Al2PAs (R3m, no. 160) / PBE / elastic modulus C13 37.28 GPa / elastic modulus C33 149.1 GPa / elastic modulus C44 38.23 GPa / Poisson's ratio (Voigt–Reuss–Hill average) 0.257 / Vickers hardness HV from an empirical formula 6.533 GPa / polycrystalline P-wave velocity 6.642 km/s